At the r²SCAN+rVV10 level, polar orthorhombic (Pca21) ZrO2 ((001) layer biaxially strained by 0%) shows an average volume per cation of 33.90 Å3, a mean polar displacement of the anions from their fluorite sites of 0.289 Å and a mean biaxial stress (tension positive) of 0.0 GPa.